{"compound": "[HfF(OH)4(H2O)]⁻(aq)", "system": "geometry: octahedral, multiplicity: 1", "method": "B3LYP-D4/C-PCM with no outer waters", "interatomic distance between bonded hafnium and fluorine atoms [angstrom]": 2.052, "shortest Hf–OH bond length [angstrom]": 2.039, "maximum Hf–OH bond distance [angstrom]": 2.080, "Hf–O(water) bond distance [angstrom]": 2.397}